{"formula": "TaB3", "sg": "C2/m, monoclinic", "xc": "DFT-r2SCAN", "avg. NN distance at the Ta site (12 neighbors) [angstrom]": 2.409}